hexagonal La₂O₃, Oᵢ–Hf(La) center, charge 0, spin 1/2, about Cs symmetry, nucleus: La with 8 O at 2.38 to 2.97 Å, 2.97 Å from the atom with the most spin, mean of 2 alike / HSE06 (remark: this charge is never the stable one; the isotropic part lacks core polarization) / smallest-magnitude principal value of the ¹³⁹La hyperfine tensor: -17.2 MHz / intermediate-magnitude principal value of the ¹³⁹La hyperfine tensor: -18.0 MHz / ¹³⁹La A-tensor principal component (largest in magnitude): -21.6 MHz